Simulation summary

Compound & Space group & Case & Functional & Remark & Result \\
\hline
Hf₂MoPt & P4/mmm & neutral vacancy on the Pt sublattice, 32-atom cell & DFT (PBEsol) & - & density of states N(E) averaged over approximately E_F ± 0.4 eV 0.693 states/eV per atom \\
Ca₃MgIn₄ & P4/mmm & (110) slab, 5.3 Å film & HSEsol & doubtful: the cells may differ in a second way, such as a distortion that only some of them made, so their differences needn't come from the stated change & work function φ 3.15 eV \\